Calculated properties

According to MACE-MPA-0 (machine-learned potential), AlFeBi2O6 (C2/m) has a volume per atom of 12.2 Å³/atom.
At the SevenNet-l3i5 (machine-learned potential) level, PdAgAu2 (P-6m2) shows an elastic stiffness c44 of 25.66 GPa, a Poisson's ratio (Hill) of 0.406, a speed of sound (longitudinal, polycrystalline) of 3.562 km s⁻¹, a vt (polycrystal) of 1.415 km s⁻¹ and an elastic Debye temperature θD of 184.1 K.
According to PET-OMat-S (machine-learned potential), CaGa2Si2 (P4mm) has a volume per atom of 24.2 Å³/atom.
According to PW91, HfWN2 (P-3m1) has a DOS at EF of 0.184 states/eV per atom and an average Fermi velocity of 4.172 10⁵ m/s.
At the DFT-PBEsol level, a 2D sheet of Pb3GeSSe7 (on the lattice of Sn3GeSSe7) shows a density of electronic states g(E) within roughly 0.2 eV on either side of the Fermi level of 0.351 states/eV per atom.
At the PET-OMat-S (machine-learned potential) level, W2MoC3 (P-6m2) (+2% uniaxial strain along [11-20]) shows a volume per atom of 10.6 Å³/atom.
At the DFT-PBEsol level, Ga6PdCe (P4/mmm) (-2% biaxial strain in the (100) plane) (remark: doubtful: the average over energy may be far from the value at the Fermi level itself, and can even change the other way) shows a density of electronic states g(E) within roughly 0.2 eV on either side of the Fermi level of 0.806 states/eV per atom.
At the DFT (LDA) level, SnSe2 (P63/mmc) (remark: doubtful: it includes the strain energy of another functional's geometry) shows a ΔE vs. 1T structure of 179.6 meV atom⁻¹.
At the DFT-PBE level, Cu2BaS3 (Cmcm) shows a density of electronic states g(E) within roughly 0.4 eV on either side of the Fermi level of 0.716 states/eV per atom.
At the PET-OMat-S (machine-learned potential) level, CoAg3Cu2Sn6 (P-3m1) (+2% uniaxial strain along [11-20]) shows a volume per atom of 21.3 Å³/atom.
According to SevenNet-0 (machine-learned potential), TaWTe8 (P422) (-1% uniaxial strain along [001]) (remark: doubtful: it relaxed to a cell whose proportions differ from the given one's by over 8%) has a total energy per atom referenced to zero strain of 0.179 meV atom⁻¹ and a uniaxial tensile stress (negative in compression) of -0.173 GPa.
At the DFT-PBEsol level, GeSi3 (P3m1) (-0.8% uniaxial strain along [0001]) shows a theoretical Eg^dir of 0.545 eV.